{"formula": "dried a-SiO2 with strained, exposed Si sites and 1.4 free OH/nm²", "case": "reaction PCl3 → PCl2* + Cl* (opening one of the surface's Si-O bonds), 1.45 nm² cell", "xc": "optB88-vdW//r2SCAN+rVV10", "remark": "r2SCAN+rVV10 missed its lab check on barriers; one patch of a glass that a learned potential made; the slab has a lower form", "energy barrier with respect to the adsorbed state [eV]": 0.61, "ETS − E(separated reactants) [eV]": -0.15}
{"formula": "H-terminated Si(001)-(2×1) with nonrebonded SB steps", "case": "reaction PH3(g) + H* → PH2* + H2(g) (exchange with a surface group; the two bonds swap partners) at a surface Si atom at a step's edge, 4.73 nm² cell", "xc": "ωB97M-V//r2SCAN+rVV10 with a CCSD(T) cluster correction", "remark": "not checked against measurements", "activation energy with respect to the adsorbed reactant [eV]": 2.60, "saddle-point energy relative to the separated reactants [eV]": 2.34, "ΔE‡_rev (adsorbed products) [eV]": 2.48, "overall energy barrier including desorption (largest rise from any state to a later one) [eV]": 2.60}
{"formula": "otherwise H-covered Si(001)-2×1", "case": "reaction Si2H6(g) → Si2H5* + H* (dissociative adsorption; Si2H5 goes to the Ge atom and H to the Si atom) at the two atoms of one dimer (bare Si and bare Ge), 2.36 nm² cell", "xc": "ωB97M-V//r2SCAN+rVV10", "remark": "r2SCAN+rVV10 missed its lab check on barriers", "activation energy with respect to the adsorbed reactant [eV]": 0.39, "saddle-point energy relative to the separated reactants [eV]": -0.24, "reverse barrier [eV]": 2.21, "overall activation energy, largest rise from any state to a later one [eV]": 0.39}
{"formula": "amorphous Si3N4 film surface with NH2 and NH site densities of 4.3 and 4.3 nm⁻², respectively", "case": "reaction N-H* + SiMe3(OMe) → N-SiMe3* + MeOH (SiMe3(OMe) = methoxytrimethylsilane), 1.16 nm² cell", "xc": "ωB97M-V//r2SCAN+rVV10", "remark": "r2SCAN+rVV10 missed its lab check on barriers; a higher saddle may lie on the way; its edge-sharing tetrahedra may be unusually reactive; one patch of a glass that a learned potential made; the slab has a lower form", "energy barrier with respect to the adsorbed state [eV]": 1.52, "ETS − E(separated reactants) [eV]": 0.72}